| Crystal | System | Theory | Remark | Result |
|---|---|---|---|---|
| isolated Mn⁰–Tl⁰ atom pair | lowest-energy state found, with respect to the isolated atoms | scalar-relativistic Hartree-Fock | not checked against measurements | interaction energy (0.7 Å apart) 784.5 eV; interaction energy (0.8 Å apart) 464.3 eV; interaction energy (0.9 Å apart) 290.3 eV |
| isolated Ar⁰–Cr⁰ atom pair | lowest state identified, spin-unrestricted SCF | scalar-relativistic r2SCAN | - | net number of unpaired spins (3 Å apart) 6 |
| isolated V⁰–Zr⁰ atom pair | lowest-energy state found, with respect to the isolated atoms | scalar-relativistic CCSD(T) | not checked against measurements; less sure, as one determinant describes the pair poorly | interaction energy (0.8 Å apart) 304.0 eV; interaction energy (1.5 Å apart) 5.843 eV; interaction energy (1.8 Å apart) -1.378 eV |
| gaseous SnCp2 | name: bis(cyclopentadienyl)tin | ωB97X-D3(BJ) | - | Hirshfeld charge on the Sn atom 0.39 e; Hirshfeld charge on each cyclopentadienyl ligand -0.20 e |
| gas-phase ion-pair formation e⁻ + SrCp → Sr⁺ + Cp⁻ + e⁻ | - | CCSD(T)//ωB97X-D3(BJ) | not checked against measurements | thermochemical threshold energy at 0 K 6.85 eV |
| amorphous In-Zn mixed oxide with a molar In-to-Zn ratio of 2:1 | O atom (bonded to 1 In and 3 Zn; 2.49 Å from the defect) at an O vacancy (charge +2; the missing O was bonded to 1 In and 3 Zn; nearest metals Zn at 2.0 Å, Zn at 2.0 Å, Zn at 2.3 Å, In at 2.7 Å and In at 3.3 Å) | r2SCAN meta-GGA | not checked against measurements; a learned potential made the glass; without the cell's charged background, about 0.2 eV higher per unit of positive charge; with the core hole its sign may differ | initial-state O 1s binding-energy shift (relative to its element's mean in the defect-free film) 0.37 eV; initial-state O 1s binding-energy shift (relative to the same atom without the defect) 0.61 eV |
| pristine (0001) facet of Co | ordered monolayer of the alcohol C4H10O (R-OH → RO* + ½ H2, R = butyl), surface density 4.76 molecules per nm², 1 in each cell | optB88-vdW on rev-vdW-DF2 geometries | this kind of calculation missed its lab check; such changes were mostly too negative; noisy by about 0.05 eV | change in work function on coating -2.06 eV |
| GaN(0001) with H background coverage around the reaction site | reaction SiH2(g) + NH2* → NH(SiH3)* (insertion in a surface bond) at a surface Ga atom, fractional H surface coverage 0.75, Ga-H at a neighbouring site, slab supercell with 1.05 nm² surface area per side | r2SCAN+rVV10 | the surface rearranged as it relaxed | length of the new Si-N bond in the product 1.69 Å; length of the new Si-H bond in the product 1.47 Å |
| a-InGaZnO4 obtained at a quenching rate of 3 K ps⁻¹ | O atom (bonded to 1 In, 1 Ga and 1 Zn at 1.86 to 2.15 Å), no defects, quench #5 | LAK on r2SCAN geometries | such values missed their lab check; a learned potential made the glass | quadrupole coupling C_Q of ¹⁷O 3.20 MHz |
| an isolated pair of neutral Se and Re atoms | lowest electronic state found, positive if the Re end is positive | scalar-relativistic r2SCAN | - | dipole moment (1.4 Å apart) -0.47 D; dipole moment (1.5 Å apart) -0.14 D; dipole moment (1.6 Å apart) 0.09 D; dipole moment (1.8 Å apart) 0.97 D; dipole moment (2 Å apart) 2.51 D; dipole moment (2.2 Å apart) 3.37 D |
| Si(100)-(2×1) slab with one OH at the same end of every dimer in a row and one H at the opposite end | surface O atom (bonded to H and Si, and to Al of the adsorbate; 0.1 Å above the adsorbate-free surface's top heavy atom) beside reacted AlMe3 (split into C2H7AlO (with OH from the slab, on O) and CH3 (on Si)), adsorbed at a surface density of 0.85 × 10¹⁴ per cm² | PBEsol ΔSCF on r2SCAN+rVV10 geometries | its lab check passed, but had no case like this; other products may be lower | core-level O 1s binding energy (from the vacuum level of the adsorbate-free surface, calibrated to one measured line) 537.92 eV |
| amorphous SiO2 with 4.1 OH per nm² | reaction O-[C2H6ClSi]* + MoCl5 → O-MoCl4* + [C2H6ClSi]Cl at a full inhibitor layer of dichlorodimethylsilane (bound by SiMe2Cl2 + H* → SiC2H6Cl* + HCl; 2.8 per nm²), 1.45 nm² cell | HSE06-D3(BJ)//r2SCAN+rVV10 | not checked against measurements; one patch of a glass that a learned potential made; the slab has a lower form | reaction energy (from the separated reactants to the adsorbed products) -0.43 eV; reaction energy (from the separated reactants to the separated products) 0.08 eV |
| CHCl2 + Br channel of gas-phase CHCl2Br dissociation | - | CCSD(T)//ωB97X-D3(BJ) | not checked against measurements | bond dissociation energy at 0 K 2.49 eV |
| clean (0001) surface of ruthenium | bis(cyclopentadienyl)ruthenium adsorbed on a full inhibitor layer of pyridine (bound by pyridine → pyridine*; 2.5 per nm²), 1.57 nm² supercell | transition-state theory on optB88-vdW//r2SCAN+rVV10 | not checked against measurements; with estimated vibrations | Arrhenius activation energy of molecular desorption (250 °C) 0.74 eV; log10 of the rate constant of molecular desorption in s⁻¹ (150 °C) 7.4; log10 of the rate constant of molecular desorption in s⁻¹ (250 °C) 9.1; log10 of the rate constant of molecular desorption in s⁻¹ (350 °C) 10.3 |
| bare anatase TiO2(101) | etch step CH2F2(g) → CH2F (on 1 O and 1 Ti) + F (on 1 Ti) (CH2F2 breaking its C-F bond), 1.16 nm² cell | r2SCAN+rVV10 | - | change in the cell's outward dipole (with the products adsorbed, from the surface before the step) 0.05 e Å |
| gaseous SiH3(OAc) | name: (acetato)silane | CCSD(T)//ωB97X-D3(BJ) | not checked against measurements; the ion is at best metastable | adiabatic electron affinity -0.55 eV; anion vertical detachment energy 1.34 eV |